ZrRhCu2 (space group I4/mmm, no. 139) by r²SCAN+rVV10 → spin polarisation of the current, negative for the minority spin 0.00 %, root-mean-square Fermi velocity 6.05 10⁵ m/s, lowest plasma frequency of any direction 3.83 eV, resistivity times mean free path 15.1 10⁻¹⁶ Ω m², resistivity times mean free path, along the best axis 13.0 10⁻¹⁶ Ω m², resistivity times mean free path, along the worst axis 22.1 10⁻¹⁶ Ω m²
MoSn2 (space group P6222, no. 180) by r²SCAN+rVV10 → spin polarisation of the current, negative for the minority spin 0.00 %, root-mean-square Fermi velocity 3.55 10⁵ m/s, lowest plasma frequency of any direction 1.52 eV, resistivity times mean free path 30.8 10⁻¹⁶ Ω m², resistivity times mean free path, along the best axis 24.4 10⁻¹⁶ Ω m², resistivity times mean free path, along the worst axis 65.5 10⁻¹⁶ Ω m²
A15 V3Pt by DFT-r2SCAN → spin polarisation of the current, negative for the minority spin 0.00 %, lowest plasma frequency of any direction 2.63 eV, highest plasma frequency of any direction 2.63 eV, resistivity times mean free path 14.4 10⁻¹⁶ Ω m², resistivity times mean free path, along the best axis 14.4 10⁻¹⁶ Ω m², resistivity times mean free path, along the worst axis 14.4 10⁻¹⁶ Ω m²
V3C (space group Cmcm, no. 63) by DFT-r2SCAN → spin polarisation of the current, negative for the minority spin 0.00 %, lowest plasma frequency of any direction 3.84 eV, highest plasma frequency of any direction 4.12 eV, resistivity times mean free path 12.3 10⁻¹⁶ Ω m², resistivity times mean free path, along the best axis 10.8 10⁻¹⁶ Ω m², resistivity times mean free path, along the worst axis 13.7 10⁻¹⁶ Ω m²
V2MoRu (space group Fm-3m, no. 225) by DFT-r2SCAN → spin polarisation of the current, negative for the minority spin 0.00 %, lowest plasma frequency of any direction 3.91 eV, highest plasma frequency of any direction 3.91 eV, resistivity times mean free path 16.8 10⁻¹⁶ Ω m², resistivity times mean free path, along the best axis 16.8 10⁻¹⁶ Ω m², resistivity times mean free path, along the worst axis 16.8 10⁻¹⁶ Ω m²
Y2PdSe (space group Cmcm) by r²SCAN+rVV10 → spin polarisation of the current, negative for the minority spin 0.00 %, root-mean-square Fermi velocity 3.77 10⁵ m/s, lowest plasma frequency of any direction 1.75 eV, resistivity times mean free path 22.2 10⁻¹⁶ Ω m², resistivity times mean free path, along the best axis 17.1 10⁻¹⁶ Ω m², resistivity times mean free path, along the worst axis 50.9 10⁻¹⁶ Ω m²
InSn2S4 (space group Cmmm, no. 65) by r²SCAN+rVV10 → spin polarisation of the current, negative for the minority spin 0.00 %, root-mean-square Fermi velocity 7.35 10⁵ m/s, lowest plasma frequency of any direction 3.67 eV, resistivity times mean free path 25.5 10⁻¹⁶ Ω m², resistivity times mean free path, along the best axis 21.6 10⁻¹⁶ Ω m², resistivity times mean free path, along the worst axis 28.1 10⁻¹⁶ Ω m²
Sc3RhC4 (space group C2/m) by DFT-r2SCAN → spin polarisation of the current, negative for the minority spin 0.00 %, lowest plasma frequency of any direction 1.41 eV, highest plasma frequency of any direction 2.56 eV, resistivity times mean free path 42.4 10⁻¹⁶ Ω m², resistivity times mean free path, along the best axis 29.6 10⁻¹⁶ Ω m², resistivity times mean free path, along the worst axis 87.7 10⁻¹⁶ Ω m²
Ta5B6 (space group Cmmm) by DFT-r2SCAN → spin polarisation of the current, negative for the minority spin 0.00 %, lowest plasma frequency of any direction 4.98 eV, highest plasma frequency of any direction 5.51 eV, resistivity times mean free path 13.0 10⁻¹⁶ Ω m², resistivity times mean free path, along the best axis 11.9 10⁻¹⁶ Ω m², resistivity times mean free path, along the worst axis 14.4 10⁻¹⁶ Ω m²
Ni4Be3Si (space group R-3m, no. 166) by DFT-r2SCAN → spin polarisation of the current, negative for the minority spin 0.00 %, lowest plasma frequency of any direction 5.36 eV, highest plasma frequency of any direction 6.10 eV, resistivity times mean free path 7.5 10⁻¹⁶ Ω m², resistivity times mean free path, along the best axis 7.1 10⁻¹⁶ Ω m², resistivity times mean free path, along the worst axis 8.4 10⁻¹⁶ Ω m²
Ho2Rh12As7 (space group P-3) by DFT-r2SCAN → spin polarisation of the current, negative for the minority spin 0.00 %, lowest plasma frequency of any direction 1.86 eV, highest plasma frequency of any direction 2.78 eV, resistivity times mean free path 25.2 10⁻¹⁶ Ω m², resistivity times mean free path, along the best axis 16.7 10⁻¹⁶ Ω m², resistivity times mean free path, along the worst axis 33.7 10⁻¹⁶ Ω m²
LaRhAl6 (space group P4/mmm) by DFT-r2SCAN → spin polarisation of the current, negative for the minority spin 0.00 %, lowest plasma frequency of any direction 3.85 eV, highest plasma frequency of any direction 4.81 eV, resistivity times mean free path 18.4 10⁻¹⁶ Ω m², resistivity times mean free path, along the best axis 16.1 10⁻¹⁶ Ω m², resistivity times mean free path, along the worst axis 26.1 10⁻¹⁶ Ω m²
WAl4 (space group Cmmm, no. 65) by DFT-r2SCAN → spin polarisation of the current, negative for the minority spin 1 %, lowest plasma frequency of any direction 3.87 eV, highest plasma frequency of any direction 6.35 eV, resistivity times mean free path 10.7 10⁻¹⁶ Ω m², resistivity times mean free path, along the best axis 7.4 10⁻¹⁶ Ω m², resistivity times mean free path, along the worst axis 17.4 10⁻¹⁶ Ω m²
InSn3Te4 (space group P4/mmm) by r²SCAN+rVV10 → spin polarisation of the current, negative for the minority spin 0.00 %, root-mean-square Fermi velocity 6.39 10⁵ m/s, lowest plasma frequency of any direction 1.93 eV, resistivity times mean free path 50.1 10⁻¹⁶ Ω m², resistivity times mean free path, along the best axis 40.5 10⁻¹⁶ Ω m², resistivity times mean free path, along the worst axis 95.6 10⁻¹⁶ Ω m²
Hf8C3N4 (space group C2/m, no. 12) by DFT-r2SCAN → spin polarisation of the current, negative for the minority spin 0.00 %, lowest plasma frequency of any direction 3.64 eV, highest plasma frequency of any direction 4.07 eV, resistivity times mean free path 22.3 10⁻¹⁶ Ω m², resistivity times mean free path, along the best axis 19.4 10⁻¹⁶ Ω m², resistivity times mean free path, along the worst axis 25.8 10⁻¹⁶ Ω m²
ScRh4In3 (space group I4/mmm, no. 139) by r²SCAN+rVV10 → spin polarisation of the current, negative for the minority spin 0.00 %, root-mean-square Fermi velocity 5.20 10⁵ m/s, lowest plasma frequency of any direction 3.14 eV, resistivity times mean free path 18.6 10⁻¹⁶ Ω m², resistivity times mean free path, along the best axis 15.4 10⁻¹⁶ Ω m², resistivity times mean free path, along the worst axis 31.6 10⁻¹⁶ Ω m²
Ni3Hg2S2 (space group R-3m) by DFT-r2SCAN → spin polarisation of the current, negative for the minority spin 0.00 %, lowest plasma frequency of any direction 2.39 eV, highest plasma frequency of any direction 4.04 eV, resistivity times mean free path 17.4 10⁻¹⁶ Ω m², resistivity times mean free path, along the best axis 13.9 10⁻¹⁶ Ω m², resistivity times mean free path, along the worst axis 35.1 10⁻¹⁶ Ω m²
Li2HgBi (space group I4/mmm, no. 139) by r²SCAN+rVV10 → spin polarisation of the current, negative for the minority spin 0.00 %, root-mean-square Fermi velocity 12.88 10⁵ m/s, lowest plasma frequency of any direction 2.12 eV, resistivity times mean free path 18.0 10⁻¹⁶ Ω m², resistivity times mean free path, along the best axis 12.6 10⁻¹⁶ Ω m², resistivity times mean free path, along the worst axis 129.4 10⁻¹⁶ Ω m²
Ca2AuZn3 (space group Cm, no. 8) by DFT-r2SCAN → spin polarisation of the current, negative for the minority spin 0.00 %, lowest plasma frequency of any direction 3.81 eV, highest plasma frequency of any direction 4.99 eV, resistivity times mean free path 15.0 10⁻¹⁶ Ω m², resistivity times mean free path, along the best axis 13.1 10⁻¹⁶ Ω m², resistivity times mean free path, along the worst axis 17.4 10⁻¹⁶ Ω m²
Zr4Co2N (space group Fd-3m, no. 227) by DFT-r2SCAN → spin polarisation of the current, negative for the minority spin 0.00 %, lowest plasma frequency of any direction 1.04 eV, highest plasma frequency of any direction 1.04 eV, resistivity times mean free path 59.9 10⁻¹⁶ Ω m², resistivity times mean free path, along the best axis 59.9 10⁻¹⁶ Ω m², resistivity times mean free path, along the worst axis 59.9 10⁻¹⁶ Ω m²
AcPt3 (space group Pm-3m) by DFT-r2SCAN → spin polarisation of the current, negative for the minority spin 0.00 %, lowest plasma frequency of any direction 5.01 eV, highest plasma frequency of any direction 5.01 eV, resistivity times mean free path 14.1 10⁻¹⁶ Ω m², resistivity times mean free path, along the best axis 14.1 10⁻¹⁶ Ω m², resistivity times mean free path, along the worst axis 14.1 10⁻¹⁶ Ω m²
YIr2B2C (space group I4/mmm, no. 139) by DFT-r2SCAN → spin polarisation of the current, negative for the minority spin 0.00 %, lowest plasma frequency of any direction 4.28 eV, highest plasma frequency of any direction 5.55 eV, resistivity times mean free path 12.5 10⁻¹⁶ Ω m², resistivity times mean free path, along the best axis 11.3 10⁻¹⁶ Ω m², resistivity times mean free path, along the worst axis 15.8 10⁻¹⁶ Ω m²
LiHf4Te8 (space group C2/m, no. 12) by DFT-r2SCAN → spin polarisation of the current, negative for the minority spin 0.00 %, lowest plasma frequency of any direction 0.84 eV, highest plasma frequency of any direction 2.91 eV, resistivity times mean free path 39.1 10⁻¹⁶ Ω m², resistivity times mean free path, along the best axis 27.3 10⁻¹⁶ Ω m², resistivity times mean free path, along the worst axis 286.6 10⁻¹⁶ Ω m²
lanthanum tritelluride (space group Cmcm, no. 63) by DFT-r2SCAN → spin polarisation of the current, negative for the minority spin 0.00 %, lowest plasma frequency of any direction 0.43 eV, highest plasma frequency of any direction 6.99 eV, resistivity times mean free path 22.1 10⁻¹⁶ Ω m², resistivity times mean free path, along the best axis 14.7 10⁻¹⁶ Ω m², root-mean-square Fermi velocity 14.44 10⁵ m/s